crystal, symmetry, case, theory, result
ZrNbSi, No. 62, -, r²SCAN, volume 18 Å^3/atom
Sr3Ag4Si4, No. 71, -, r²SCAN, magnetic moment 0.0 μ_B/atom
MnFeSn4(110) slab, No. 97, -, r²SCAN, γ_surf 0.7 J/m^2
K2Ga4O7, No. 162, -, an optimally tuned hybrid with spin-orbit coupling, calculated band gap Eg 6.1 eV
CdAsP, No. 96, -, HSE06, calculated smallest valence-to-conduction band separation at the same k-point 2.17 eV
ScMgAl, No. 194, -, r²SCAN, calculated band gap Eg 0.0 eV
brannerite-type magnesium metavanadate(001) slab, -, -, r²SCAN+rVV10, γ_surf 0.8 J/m^2
Sc4ZrO, C2/c, (301) surface, r²SCAN+rVV10, work function φ 3.2 eV